| Compound | Space group | Case | Theory | Calculated E<sub>g</sub> [eV] |
|---|---|---|---|---|
| trigonal CdSnS | P3m1, #156 | (0001) biaxial strain, ε = +1.2% | HSE12s | 0.00 |
| As1 Br1 Sr2 | R-3m, No. 166 | at the lattice parameters of Sr2AsCl | HSE06 | 2.03 |
| trigonal K<sub>2</sub>ZnCoH<sub>6</sub> | P-3m1, #164 | - | r²SCAN | 0.00 |
| monoclinic RhNi<sub>2</sub>Cu<sub>5</sub> | C2/m, #12 | - | GGA-PBEsol | 0.00 |